DFT results

formula & symmetry & theory & result \\
\hline
tetragonal Pu$_2$Pt$_2$Sn & P4/mbm & r2SCAN meta-GGA & 5s orbital population per Sn atom (occupied states) 1.3; centroid of the occupied Sn 5s PDOS (E$_F$ = 0) -7.41 eV; 5p orbital population per Sn atom (occupied states) 2.4; centroid of the occupied Sn 5p PDOS (E$_F$ = 0) -2.74 eV \\
orthorhombic BaSr$_2$MnSe$_4$ & Cmcm & r2SCAN+rVV10 & atomic volume 30.0 Å³ per atom \\